DFT results

* hillite Ca2Zn(PO4)2·2H2O: r2SCAN meta-GGA nearest-neighbour bond length d(H–O) 1.00 Å, nearest-neighbour bond length d(P–O) 1.52 Å, nearest-neighbour bond length d(Zn–O) 1.99 Å, nearest-neighbour bond length d(Ca–O) 2.37 Å
* LaLiNa2Cl6 (R3): r²SCAN+rVV10 shifted to the HSE06 gap photon energy hν at the 1 per micron onset of direct absorption 6.72 eV, theoretical E_onset − E_g 0.14 eV, photon energy hν at the 10 per micron onset of direct absorption 6.81 eV, α at 589 nm (direct transitions only) 0.00 per μm, ideal solar cell efficiency for a 0.5 μm thick absorber with direct absorption only 0.0 %